Computed values

RPBE on r2SCAN geometries predicts that Os solute in TaN (#187) (chemical-potential range limited by precipitation of the pure elements or by vacancies forming spontaneously, without other compounds as competing phases) (remark: the same calculation in r2SCAN missed its lab check; may not be converged with the cell's size; this route is in doubt) has an equilibrium activation energy of diffusion by N vacancies, from its most stable site (Ta-rich) of 8.02 eV and an equilibrium activation energy of diffusion by N vacancies, from its most stable site (N-rich) of 13.69 eV.

rev-vdW-DF2 gives dissociation of adsorbed N(CH3)2 into CH3NCH2* and H* on Al-terminated NiAl(100) (remark: this method missed its lab check; the barrier may be too low, as DFT didn't follow the whole path) an activation barrier from the adsorbed reactant of 0.85 eV.

HSE06 at r2SCAN's lattice predicts that the complex formed by substitutional Zr on the Hf site and H at an interstitial site (Zr_{Hf}–H_{i}) in o-HfO2 (#29) (charge -1, C1 symmetry, local vibrational mode: the highest of 3) has a harmonic wavenumber of 1565 cm-1.

rev-vdW-DF2 gives adsorbed SiH3SiHSiH3 on the Ni-terminated δ-phase Ni2Si(100) slab (lattice parameters b < a < c) with a preadsorbed CO coverage of 5.7 nm⁻² (slab cell with a surface area of 1.05 nm²) (remark: this method missed its lab check on clean surfaces; the layer rearranges into a higher form than its reference, and a lower one may exist; an adsorbate has partly split; a bond is so stretched that an adsorbate may be little more than its pieces; an adsorbed state may be short-lived) a change in adsorption energy from the clean surface (positive if weaker) of 2.18 eV.